Simulation summary

Calculations on monoclinic Ca3Zn2P4 (C2/m, no. 12) with r2SCAN yield a density of 3.41 g/cm^3, a formation energy ΔE_cp relative to the most competing phases of 27 meV atom⁻¹ and a cohesive energy of 3.55 eV/atom.

With r2SCAN, we obtain for Fe5Ni3 (P4/mmm) a V/N of 11 Å^3/atom.

Calculations on Ga8Ta7MoF48 (P1) with r2SCAN (remark: the magnetic order is undecided) yield a maximum local magnetic moment of 0.50 μ_B, a magnetization of 0.01 T and a FM stabilisation energy against the most favourable competing order of 0.0 meV per magnetic atom.

Calculations on tetragonal CsCl2F (P4/mmm, no. 123) with HSE06 yield a calculated smallest direct gap of 4.17 eV.

Calculations on a (210)-oriented orthorhombic Gd2SnO5 surface (Pnma, no. 62) with r2SCAN yield a surface formation energy of 0.9 J m⁻².

With r2SCAN+U, Reuss's bound at 300 K, we obtain for monoclinic HfVO4 (P2/c, no. 13) a bulk modulus at room temperature (Reuss average, r2SCAN+U) of 231.6 GPa.

With r2SCAN, we obtain for monoclinic Ca3TeO6 (P21/c, no. 14) a hole polaron level depth (ε_pol − E_VBM) of 1.92 eV and a stabilisation energy of the self-trapped hole relative to the delocalised hole of 0.73 eV.

Calculations on a (31-3)-oriented monoclinic AgMg2InS4 surface (Cm, no. 8) with r2SCAN yield a surface formation energy of 0.6 J m⁻².

With the study of adsorption in HSE06 (starting from r2SCAN+rVV10's structures), we obtain for a (100)-oriented monoclinic Ba2Ag2HfSe5 surface (C2/m, no. 12) (slab: large) a CO adsorption energy (HSE06) of -0.16 eV.

Calculations on a (101)-oriented monoclinic TlHgSe surface (C2/m, no. 12) with r2SCAN yield a surface formation energy of 0.2 J m⁻².

Calculations on rhombohedral Cu2Cd3P10 (R3m, no. 160) with HSE06 yield a calculated smallest direct gap of 1.71 eV and a calculated band gap in the presence of spin-orbit coupling of 1.52 eV.

Calculations on orthorhombic Mg2CdS3 (Cmc21, no. 36) with r2SCAN+U, scaled to measurement yield a Mn²⁺ luminescence energy from r2SCAN+U of 2.33 eV.